Simulation summary

BaLaSi<sub>2</sub> (P2<sub>1</sub>/m), Hf atom occupying a Ba lattice site, 1/8 substitution by r²SCAN -> average DOS within approximately ±0.4 eV of the Fermi level 0.633 states/eV per atom